Crystal	Space group	Functional	Mean on site force constant (Ni) [N/m]	Mean on site force constant (Te) [N/m]
Ni3Te2	No. 11	DFT (r2SCAN)	94	139